* zinc-blende InSb (F-43m), +1% uniaxial strain along [110]: PBE+D3 strain energy per atom 0.564 meV/atom, uniaxial stress (tension positive) 0.519 GPa
* In2AlSb3 (I-4m2), -0.5% biaxial strain in the (001) plane: DFT-PBEsol strain energy per atom 0.340 meV/atom, avg. in-plane stress (+ = tension) -0.332 GPa
* orthorhombic Cr₂Si₆W (C222, No. 21), (001)-plane biaxial strain: +2%: DFT-PBEsol strain energy per atom 12.67 meV/atom, avg. in-plane stress (+ = tension) 8.028 GPa
* Bi2O2Se (I4/mmm), +4.5% uniaxial strain along [001]: DFT (LDA) strain energy per atom 11.74 meV/atom, uniaxial stress (tension positive) 4.731 GPa
* cubic ordered BaZr₀.₅Ti₀.₅O₃ (Fm-3m, No. 225), ε_[110] = -0.5%, uniaxial: DFT (LDA) strain energy per atom 0.311 meV/atom, uniaxial stress (tension positive) -1.381 GPa
* monoclinic B₂La₄N₅ (C2/m, No. 12), ε_[100] = +0.8%, uniaxial: CHGNet 0.3.0 (machine-learned potential) strain energy per atom 0.194 meV/atom, uniaxial stress (tension positive) 0.439 GPa
* monoclinic MoSi₆W₂ (C2/m, No. 12), (001)-plane biaxial strain: +1%: DFT-PBEsol strain energy per atom 4.346 meV/atom, avg. in-plane stress (+ = tension) 5.212 GPa
* cubic ordered Ga₀.₇₅Al₀.₂₅N (P-43m, No. 215), (001)-plane biaxial strain: -1%: r²SCAN+D3(BJ) strain energy per atom 2.153 meV/atom, avg. in-plane stress (+ = tension) -2.963 GPa
* hexagonal AsBa₂Br₂Cs (P-6m2, No. 187), (0001)-plane biaxial strain: -0.75%: PET-OMAD-S+D3(BJ) (machine-learned potential) strain energy per atom 0.653 meV/atom, avg. in-plane stress (+ = tension) -0.366 GPa
* monoclinic LaO₈ScTa₂ (Cm, No. 8), ε_[100] = -1%, uniaxial: DFT-PBEsol strain energy per atom 0.580 meV/atom, uniaxial stress (tension positive) -1.116 GPa
* orthorhombic ordered Hf₀.₂₅Zr₀.₇₅O₂ (Amm2, No. 38), (001)-plane biaxial strain: -1.5%: PET-OMat-S+D3(BJ) (machine-learned potential) strain energy per atom 9.038 meV/atom, avg. in-plane stress (+ = tension) -8.766 GPa
* hexagonal ordered Na₀.₅Li₀.₅BaAs (P-62m, No. 189), (10-10)-plane biaxial strain: -1.5%: CHGNet 0.3.0 (machine-learned potential) strain energy per atom 0.914 meV/atom, avg. in-plane stress (+ = tension) -0.330 GPa